{"formula": "trigonal Al3Ni2", "sg": "P-3m1, trigonal", "case": "K impurity, rich limits from the elemental reference phases or the onset of spontaneous vacancy formation, neglecting secondary compound phases", "xc": "DFT-r2SCAN", "remark": "this method missed its lab check; this route is in doubt", "activation energy for Ni-vacancy-mediated diffusion at equilibrium under Ni-rich conditions, referenced to the most stable site [eV]": 5.07, "equilibrium activation energy Q for diffusion via Al vacancies in the Ni-rich limit, measured from its lowest-energy site [eV]": 2.19, "equilibrium activation energy Q for diffusion via Ni vacancies in the Al-rich limit, measured from its lowest-energy site [eV]": 1.16, "activation energy for Al-vacancy-mediated diffusion at equilibrium under Al-rich conditions, referenced to the most stable site [eV]": 3.61}